First-principles data

* oxygen vacancy in TiN(001)/m-HfO2(010)/TiN(001) stack with 3.7 extra O atoms per nm², in m-HfO2, 6.7 Å from the outermost atomic plane of the electrode at interface 2, coordinated by 3 Hf, 9.4×10¹³ cm⁻²: LAK (remark: one site in one model; includes a wider rearrangement of the stack; a lone defect's would differ; not checked against measurements) formation energy at the electrode's Fermi level (against O2 molecules) 5.95 eV, scavenging energy to move this site's O into the electrode (negative if favourable) (on an inner site of the electrode's N, which is pushed towards the interface or into it) 7.22 eV, scavenging energy to move this site's O into the electrode (negative if favourable) (in a vacancy of N that the electrode already has) 1.77 eV, energy to move this site's O to the nearer interface (negative if favourable) 3.67 eV